DFT results

At the HSE06 on r2SCAN+rVV10 geometries level, brookite TiO2(100) (Pbca, free-standing slab, 6 cation layers) (indexed on a 9.2 × 5.4 × 5.1 Å cell, with 1 × (O added as a peroxide) on each face per 28 Å² cell) (remark: not checked against measurements; the k-mesh can miss a band edge) shows an E_vac − E_VBM averaged over both surfaces of 8.96 eV, a χ (mean of both faces) of 5.06 eV and a theoretical energy band gap (counting any surface states) of 3.89 eV.
At the HSE06 (partly with r2SCAN force constants) + T-matrix and Boltzmann transport level, Au on Si's site in zinc-blende GeSi (F-43m) (ordered model, charge -1, no free-carrier scattering, 1e20 defects/cm³) (remark: the same calculation in r2SCAN missed its lab check on dopants that give free carriers; rough, as its electronic state depends on the k-points; the real, disordered material conducts heat much less well; the force constants are rough) shows an average phonon-defect relaxation rate 1/τ at 0.5 THz, mass mismatch only of 0.055 ns⁻¹, an average phonon-defect relaxation rate 1/τ at 1 THz, mass mismatch only of 1.2 ns⁻¹, an average phonon-defect relaxation rate 1/τ at 1.5 THz, mass mismatch only of 13 ns⁻¹, an average phonon-defect relaxation rate 1/τ at 2 THz, mass mismatch only of 180 ns⁻¹, an average phonon-defect relaxation rate 1/τ at 3 THz, mass mismatch only of 55 ns⁻¹ and an average phonon-defect relaxation rate 1/τ at 4 THz, mass mismatch only of 38 ns⁻¹.
According to rev-vdW-DF2, gaseous Al(C10H18N3)H2 (C10H18N3 has SMILES CN(C)Cc1ccc(CN(C)C)[n-]1) (from the crystal with space group P21/c, 4 formula units per primitive cell) has a dipole moment μ of 0.96 D and a mean Al-N bond length of 2.135 Å.
According to HSE06 ΔSCF on r2SCAN+rVV10 geometries, a B atom (in BCl2; bonded to 2 Cl, and to O of the surface) of the adsorbed product of the step O-H* + BCl3 → O-BCl2* + HCl on low-cristobalite SiO2 (101) facet terminated by single silanols at 4.9/nm² (coverage 0.61 per nm²) (remark: its lab check passed, but had no case like this; the product may have lower forms) has a B 1s core-electron binding energy (CEBE) from the adsorbate-free substrate's vacuum level on a scale anchored to one measured line of 199.24 eV.
At the LAK on r2SCAN geometries level, an O atom (neighbours Ga at 1.89 Å (which has 4 O), Ga at 1.96 Å (4 O), Ga at 2.01 Å (4 O); 1.77 Å from the defect) at an O vacancy (charge +2; the missing O was bonded to 2 Ga and 1 Zn; nearest metals Ga at 1.8 Å, Ga at 2.0 Å, Zn at 2.3 Å, Zn at 3.0 Å and Zn at 3.7 Å) in underdense amorphous InGaZnO4 of density 5.24 g/cm³ (remark: such values missed their lab check; a learned potential made the glass; includes a lasting rearrangement of the glass) shows a C_Q(¹⁷O) of 6.04 MHz and an asymmetry parameter η of the electric field gradient tensor of 0.70.
At the rev-vdW-DF2 level, SiH2(CH3)2* dissociation into SiH2CH3* and CH3* on Cu(111) (remark: this method missed its lab check; only an estimate, as no saddle converged) shows an energy barrier for the surface reaction from the adsorbed initial state of 1.01 eV and a transition-state energy relative to the gas-phase reactant of 0.53 eV.
According to transition-state theory with Eckart tunneling on ωB97M-V//ωB97X-D3(BJ), the gas-phase reaction HCl + Si(CH3)(OSiH3)3 → CH4 + SiCl(OSiH3)3 (second reactant: a molecular model of a methyl; surface modeled: a low-k organosilicate) (remark: not checked against measurements) has a high-pressure-limit log₁₀(reaction efficiency per collision) at 100 °C of -26.8, a high-pressure-limit log₁₀(reaction efficiency per collision) at 200 °C of -22.1, a high-pressure-limit log₁₀(reaction efficiency per collision) at 300 °C of -19.0 and a high-pressure-limit log₁₀(reaction efficiency per collision) at 400 °C of -16.8.
According to B3LYP-D4/C-PCM, the second transition state in the aqueous cleavage of the Si-C bond of SiF3-CH3 (a cluster model of a low-k organosilicate) by two HF (3 further explicit waters, etchant at 1 mol/L, its parts already together, associative path; at this point: Si-F forms, Si-C breaks and H transfer) has a d(Si–C) for the bond to the leaving group of 2.052 Å, an imaginary frequency (absolute value) of 826 cm^-1, a forming Si–F bond distance of 2.822 Å and an attack angle relative to the bond to the leaving group of 61 °.